We ran r2SCAN on Sn₂Si₃C₄Ge in P3m1 and found that its density of states within about 0.2 eV of the Fermi level is 0.096 states/eV per atom.